1. amorphous In-Ga oxide (In:Ga = 3:1), O atom (neighbours Ga at 1.82 Å (which has 3 O), In at 2.19 Å (6 O), In at 2.24 Å (6 O), In at 2.56 Å (6 O); 2.87 Å from the defect) at an O vacancy (charge +1; the missing O was bonded to 2 In and 1 Ga; nearest metals Ga at 1.7 Å, In at 2.3 Å, In at 2.4 Å, In at 3.1 Å and Ga at 3.5 Å): DFT-r2SCAN (remark: not checked against measurements; a learned potential made the glass; this form is never the stable one in HSE06) isotropic hyperfine interaction constant of the ¹⁷O nucleus -33.5 MHz, smallest-magnitude principal value of the ¹⁷O hyperfine tensor -20.5 MHz, ¹⁷O hyperfine principal value (intermediate in magnitude) -20.7 MHz, oxygen-17 principal hyperfine parameter A of largest magnitude -59.2 MHz
2. 4H-CSi, phosphorus dopant on a silicon site complexed with a titanium dopant on a silicon site (PSi–TiSi), 4H polytype, charge +1, on the Si site with 4 C at 1.88 to 1.89 Å, atom: Ti with 4 C at 1.99 to 2.05 Å, part of the defect: PBEsol ΔSCF on r2SCAN geometries (remark: such values missed their lab check, which had only other elements) Ti 2p core-level binding energy shift relative to substitutional Ti on the Si site in charge state 0 0.45 eV